Calculated properties

When the gas-phase insertion W(CH3)6 + SiH2 → W(SiH2CH3)(CH3)5 is calculated with ωB97M-V//ωB97X-D3(BJ) (remark: this method missed its lab check on transition metals' reaction enthalpies), the reaction enthalpy at 298 K is -275.4 kJ/mol, the Gibbs energy of reaction at 100 °C and 1 bar is -217.0 kJ/mol, the Gibbs energy of reaction at 200 °C and 1 bar is -201.0 kJ/mol, the Gibbs energy of reaction at 300 °C and 1 bar is -185.2 kJ/mol and the Gibbs energy of reaction at 400 °C and 1 bar is -169.4 kJ/mol.
We ran ωB97M-V//ωB97X-D3(BJ) on the gas-phase ligand exchange MoCp2Cl2 + AlH3 → MoHCpCl2 + AlH2Cp (remark: not checked against measurements) and found that its reaction enthalpy at 298 K is 40.4 kJ/mol, its Gibbs energy of reaction at 100 °C and 1 bar is 16.9 kJ/mol, its Gibbs energy of reaction at 200 °C and 1 bar is 11.0 kJ/mol, its Gibbs energy of reaction at 300 °C and 1 bar is 5.3 kJ/mol and its Gibbs energy of reaction at 400 °C and 1 bar is -0.4 kJ/mol.
We ran CCSD(T)//ωB97X-D3(BJ) on the gas-phase formation of Zr(SiCl₃)F₃ and HF from ZrF₄ and SiHCl₃ by silylation (remark: not checked against measurements; an atom bridges the metal and another atom in the product) and found that its reaction enthalpy at 298 K is 215.9 kJ/mol.
When NbBr₅ + H₂O₂ → Nb(OOH)Br₄ + HBr (gas-phase protonolysis) is calculated with PW6B95-D3(BJ)//ωB97X-D3(BJ) (remark: the same calculation in ωB97M-V missed its lab check on transition metals' reaction enthalpies), the reaction enthalpy at 298 K is -20.0 kJ/mol.
We ran r2SCAN-D4//ωB97X-D3(BJ) on the gas-phase protolysis Mo(OH)3F3 + H2O → Mo(OH)4F2 + HF (remark: the same calculation in ωB97M-V missed its lab check on transition metals' reaction enthalpies) and found that its reaction enthalpy at 298 K is 28.7 kJ/mol.
We ran PBE0-D3(BJ)//ωB97X-D3(BJ) on gas-phase H₂O activation by Mo(CH₂CHCHCH₂)₂ through oxidative addition to yield MoH(CH₂CHCHCH₂)₂(OH) (remark: the same calculation in ωB97M-V missed its lab check on transition metals' reaction enthalpies) and found that its reaction enthalpy at 298 K is -97.1 kJ/mol.
We ran CCSD(T)//ωB97X-D3(BJ) on Nb(CH₃)₃Cl₂ + HI → Nb(CH₃)₂Cl₂I + CH₄ (gas-phase protonolysis) (remark: the same calculation in ωB97M-V missed its lab check on transition metals' reaction enthalpies) and found that its reaction enthalpy at 298 K is -148.0 kJ/mol.
When the gas-phase protolysis Sc(Me-amd)Cp2 + N2H4 → Sc(NH2NH)Cp2 + HMe-amd (HMe-amd: N,N'-dimethylacetamidine, Me-amd: N,N'-dimethylacetamidinate) is calculated with PBE0-D3(BJ)//ωB97X-D3(BJ) (remark: the same calculation in ωB97M-V missed its lab check on transition metals' reaction enthalpies), the reaction enthalpy at 298 K is 66.6 kJ/mol.
We ran CCSD(T)//ωB97X-D3(BJ) on SiH₃OCH₃ + H₂ → SiH₄ + CH₃OH (gas-phase protonolysis) and found that its reaction enthalpy at 298 K is 76.0 kJ/mol.
We ran r2SCAN-D4//ωB97X-D3(BJ) on SiH₃N(CH₃)₂ + CH₃SH → SiH₃SCH₃ + HN(CH₃)₂ (gas-phase protonolysis) and found that its reaction enthalpy at 298 K is -7.8 kJ/mol.
We ran CCSD(T)//ωB97X-D3(BJ) on the gas-phase formation of VO(SiCl₃)Cl₂ and HCl from VOCl₃ and SiHCl₃ by silylation (remark: not checked against measurements; a species has a lower, rearranged form) and found that its reaction enthalpy at 298 K is 100.7 kJ/mol.
When the gas-phase protolysis W(CH3O)2F4 + CH3OH → W(CH3O)3F3 + HF is calculated with PW6B95-D3(BJ)//ωB97X-D3(BJ) (remark: the same calculation in ωB97M-V missed its lab check on transition metals' reaction enthalpies), the reaction enthalpy at 298 K is 3.6 kJ/mol.
When the gas-phase ligand-exchange reaction InF₃ + SiH₂I₂ → InF₂I + SiH₂FI is calculated with PW6B95-D3(BJ)//ωB97X-D3(BJ) (remark: not checked against measurements), the reaction enthalpy at 298 K is -150.8 kJ/mol.
We ran PBE0-D3(BJ)//ωB97X-D3(BJ) on the gas-phase reaction MoOCl4 + SiF(OH)(OSiH3)2 → Mo(OSiF(OSiH3)2)(OH)Cl4 (second reactant: a molecular model of a silanol beside a fluoride; surface modeled: silica) (remark: not checked against measurements) and found that its reaction enthalpy at 298 K is 20.2 kJ/mol.
We ran PBE0-D3(BJ)//ωB97X-D3(BJ) on the formation of IrH(Me-amd)(OH)(CO)₂ from Ir(Me-amd)(CO)₂ and H₂O by gas-phase oxidative addition (Me-amd: N,N'-dimethylacetamidinate) (remark: the same calculation in ωB97M-V missed its lab check on transition metals' reaction enthalpies) and found that its reaction enthalpy at 298 K is 27.1 kJ/mol.
When the gas-phase ligand-exchange reaction TaCl₅ + Ga(CH₃)₃ → Ta(CH₃)Cl₄ + Ga(CH₃)₂Cl is calculated with ωB97M-V//ωB97X-D3(BJ) (remark: not checked against measurements), the reaction enthalpy at 298 K is -24.5 kJ/mol, the Gibbs energy of reaction at 100 °C and 1 bar is -30.2 kJ/mol, the Gibbs energy of reaction at 200 °C and 1 bar is -31.9 kJ/mol, the Gibbs energy of reaction at 300 °C and 1 bar is -33.6 kJ/mol and the Gibbs energy of reaction at 400 °C and 1 bar is -35.4 kJ/mol.